ZrNbW2N4 (space group P-6m2), (11-20) surface, 5.9 Å film
functional: DFT (r2SCAN)
average nearest-neighbor distance ⟨dNN⟩: 2.046 Å
slab thickness d between the centres of the outermost atoms: 4.620 Å
minimum atomic pair distance r_min: 1.964 Å

MnPt₆Zn₅(010) (space group Cmmm), 18.1-Å-thick slab
functional: DFT-PBEsol
remark: not the ground state
average nearest-neighbor distance ⟨dNN⟩: 2.632 Å
slab thickness d between the centres of the outermost atoms: 16.25 Å
minimum atomic pair distance r_min: 2.572 Å

Hf₅C₄N(100) (space group I4/m), 10.9-Å-thick slab
functional: DFT (r2SCAN)
average nearest-neighbor distance ⟨dNN⟩: 2.212 Å
slab thickness d between the centres of the outermost atoms: 10.17 Å
minimum atomic pair distance r_min: 2.132 Å

Nb₂CuC MAX phase(112̄0), 6.2-Å-thick slab
functional: DFT (r2SCAN)
average nearest-neighbor distance ⟨dNN⟩: 2.149 Å
slab thickness d between the centres of the outermost atoms: 4.645 Å
minimum atomic pair distance r_min: 2.039 Å

α-LiBi(110), 16.5-Å-thick slab
functional: DFT-PBEsol
average nearest-neighbor distance ⟨dNN⟩: 3.074 Å
slab thickness d between the centres of the outermost atoms: 13.89 Å
minimum atomic pair distance r_min: 3.013 Å

KInGe₂O₆(001) (space group C2/c), 5.4-Å-thick slab
functional: DFT (r2SCAN)
average nearest-neighbor distance ⟨dNN⟩: 1.858 Å
slab thickness d between the centres of the outermost atoms: 5.424 Å
minimum atomic pair distance r_min: 1.671 Å

NaTaOCl₄ (space group C2/m), isolated sheet, 1 ML
functional: HSE06+D3
average nearest-neighbor distance ⟨dNN⟩: 2.319 Å
out-of-plane distance between the outermost atoms: 3.692 Å
a: 3.841 Å
unit-cell parameter b: 6.889 Å

HfMoSi₄(110) (space group P4/mmm), 6.8-Å-thick slab
functional: DFT (r2SCAN)
average nearest-neighbor distance ⟨dNN⟩: 2.586 Å
slab thickness d between the centres of the outermost atoms: 4.639 Å
minimum atomic pair distance r_min: 2.505 Å

Tl₂MnSiSe₄(100) (space group I4̄2m), 7.9-Å-thick slab
functional: hybrid DFT (HSE06)
remark: not the ground state
average nearest-neighbor distance ⟨dNN⟩: 2.553 Å
slab thickness d between the centres of the outermost atoms: 6.640 Å
minimum atomic pair distance r_min: 2.262 Å

Ru2Co2NiAl5 (space group R-3m), (11-20) surface, 4.1 Å film
functional: DFT-PBEsol
average nearest-neighbor distance ⟨dNN⟩: 2.461 Å
slab thickness d between the centres of the outermost atoms: 2.751 Å
minimum atomic pair distance r_min: 2.354 Å

Hg₃STe₂(010) (space group Cmc2₁), 11.5-Å-thick slab
functional: DFT (r2SCAN)
average nearest-neighbor distance ⟨dNN⟩: 2.622 Å
slab thickness d between the centres of the outermost atoms: 9.578 Å
minimum atomic pair distance r_min: 2.444 Å

Ti₃Co₂Au₃(101̄0) (space group P6̄2m), 5.9-Å-thick slab
functional: DFT (r2SCAN)
average nearest-neighbor distance ⟨dNN⟩: 2.462 Å
slab thickness d between the centres of the outermost atoms: 4.528 Å
minimum atomic pair distance r_min: 2.331 Å